Calculated properties

crystal  case  theory  remark  log10 of an upper bound on the rate constant in s⁻¹ (300 °C, in 100 Pa of N2)
gas-phase reaction AlCl2F → AlCl2 + F  -  a collision-limit estimate on ωB97M-V//PBE0-D3(BJ) with Lindemann falloff  not checked against measurements  -43.9
gas-phase reaction Al(N(CH3)2)2Cl → Al(N(CH3)2)2 + Cl  -  a collision-limit estimate on CCSD(T)//PBE0-D3(BJ) with Lindemann falloff  not checked against measurements  -28.9
the gas-phase reaction Rh(CH2CHCH2)(CO)2 → Rh(CH2CHCH2)(CO) + CO  -  a collision-limit estimate on ωB97M-V//PBE0-D3(BJ) with Lindemann falloff  not checked against measurements  1.8
gas-phase reaction Ru(cymene)(chd) → Ru(chd) + cymene  chd: 1,3-cyclohexadiene, cymene: p-cymene  a collision-limit estimate on ωB97M(2)//PBE0-D3(BJ) with Lindemann falloff  not checked against measurements; far from the other functionals  -13.0
gas-phase reaction Al(N(CH3)2)2Cp → Al(N(CH3)2)Cp + N(CH3)2  -  a collision-limit estimate on ωB97M-V//PBE0-D3(BJ) with Lindemann falloff  not checked against measurements  -13.1
gas-phase reaction TaCp(CO)4 → TaCp(CO)3 + CO  -  a collision-limit estimate on ωB97M(2)//PBE0-D3(BJ) with Lindemann falloff  not checked against measurements; a ground state's spin is unsure; the products need a change of spin  -0.6
gas-phase reaction AlH(CH3)F → AlH(CH3) + F  -  a collision-limit estimate on PBE0-D3(BJ) with Lindemann falloff  not checked against measurements  -41.4
gas-phase reaction AlCpCl2 → AlCl2 + Cp  -  a collision-limit estimate on ωB97M-V//PBE0-D3(BJ) with Lindemann falloff  not checked against measurements  -12.4
gas-phase reaction CH3N(CH3)CHCH2 → CH3NCHCH2 + CH3  -  a collision-limit estimate on ωB97M-V//PBE0-D3(BJ) with Lindemann falloff  not checked against measurements  -7.8
gas-phase reaction CH3CH(CH3)CH(CH3)CH3 → 2 CH3CHCH3  -  a collision-limit estimate on ωB97M(2)//PBE0-D3(BJ) with Lindemann falloff  not checked against measurements  -11.6
gas-phase reaction CH2CHCHCHCCH → CH2CHCHCCCH + H  -  a collision-limit estimate on r2SCAN-D4//PBE0-D3(BJ) with Lindemann falloff  not checked against measurements  -17.8
gas-phase reaction Sc(Me-amd)3 → Sc(CH3NC(CH2)NCH3)(Me-amd) + HMe-amd  HMe-amd: N,N'-dimethylacetamidine, Me-amd: N,N'-dimethylacetamidinate  transition-state theory on ωB97M(2)//PBE0-D3(BJ) with Lindemann falloff  the same calculation in ωB97M-V missed its lab check on main-group rates; the saddle lies below the separated products  -7.3
gas-phase reaction SiBr(CH3)3 → Si(CH3)3 + Br  -  a collision-limit estimate on ωB97M-V//PBE0-D3(BJ) with Lindemann falloff  not checked against measurements  -21.4
the gas-phase reaction Rh(cod)Cp → RhCp + cod  cod: 1,5-cyclooctadiene  a collision-limit estimate on CCSD(T)//PBE0-D3(BJ) with Lindemann falloff  not checked against measurements; the products need a change of spin  -15.0
the gas-phase reaction Al(N(CH3)2)2(EtCp) → Al(cyclo[C(CH2)CHCHCHCH])(N(CH3)2)2 + CH3  -  a collision-limit estimate on ωB97M-V//PBE0-D3(BJ) with Lindemann falloff  not checked against measurements  -10.4
gas-phase reaction AlH2(CH2CHCH2) → AlH2 + CH2CHCH2  -  a collision-limit estimate on ωB97M-V//PBE0-D3(BJ) with Lindemann falloff  not checked against measurements  -8.8